According to DFT-r2SCAN, MoSi3 (Pbcm, #57) has a magnetic moment per atom of 0.0 Bohr magnetons per atom. At the DFT-r2SCAN level, MgSc3GeN5 (Pm, #6) shows a mean atomic volume of 12 Å³/atom.